{"compound": "SrAlGeH", "space_group": "P3m1", "method": "DFT-r2SCAN", "remark": "signs depend on the cell's orientation", "Pockels coefficient r33 [pm/V]": -7.37, "Pockels coefficient r51 [pm/V]": -0.31, "Pockels coefficient r13 [pm/V]": -0.13, "Pockels coefficient r22 [pm/V]": 0.12}
{"compound": "ordered Mg0.5Hg0.5Te", "space_group": "I-42d", "method": "r²SCAN and r²SCAN+rVV10", "remark": "signs depend on the cell's orientation", "Pockels coefficient r63 [pm/V]": -11.9, "Pockels coefficient r41 [pm/V]": -8.52}